{"formula": "monoclinic ordered Zr0.5Ti0.5Ge0.5Si1.5", "sg": "#5", "case": "+3.6% [001] uniaxial strain, lateral dimensions fixed", "xc": "revTPSS", "electronic DOS in a window of about ±0.2 eV centered on the Fermi energy [states/eV per atom]": 0.379}
{"formula": "Ca5Pb4Al", "sg": "P4/mmm", "xc": "r2SCAN+SOC", "cell volume per atom [Å³ per atom]": 29}